{"formula": "CaSb2O4", "sg": "I4/mmm", "xc": "PBEsol", "remark": "without LO-TO splitting", "highest zone-center phonon frequency [cm⁻¹]": 778}
{"formula": "MgNi4Ga3", "sg": "R-3m", "xc": "PET-OMat-S (machine-learned potential)", "remark": "without LO-TO splitting", "highest zone-center phonon frequency [cm⁻¹]": 311}
{"formula": "C7H7Cl2CuN7", "sg": "P-1", "case": "under 1.5 GPa", "xc": "rVV10", "remark": "doubtful: the cell isn't fully relaxed; without LO-TO splitting", "highest zone-center phonon frequency [cm⁻¹]": 3114}
{"formula": "LuCuMgAs2", "sg": "P3m1", "xc": "PBEsol", "remark": "without LO-TO splitting", "highest zone-center phonon frequency [cm⁻¹]": 319}